DFT results

* Ca2CoRuO6 (P-1): HSE06 hybrid DFT computed direct gap E<sub>g</sub>^dir 2.28 eV